Simulation summary

Compound; Case; Method; Remark; a_iso(²⁷Al) [MHz]; Axial part b of the aluminum-27 hyperfine interaction (A∥ = A_iso + 2b) [MHz]
w-AlN; C–Ti defect pair (C(N)–Ti(Al)), charge -1, spin 1/2, about Cs symmetry, nucleus: Al with 1 C at 1.89 Å and 3 N at 1.90 to 1.91 Å, 3.14 Å from the atom with the most spin, mean of 2 alike; hybrid DFT (HSE06); the isotropic part lacks core polarization; 6.81; 1.01
sapphire (Al2O3); C–Zn defect pair (C(O)–Zn(Al)), charge -1, spin 1, about C1 symmetry, nucleus: Al with 5 O at 1.87 to 2.01 Å and 1 C at 1.91 Å, 1.91 Å from the atom with the most spin; r2SCAN on HSE06 geometries; the isotropic part lacks core polarization; -29.6; 1.05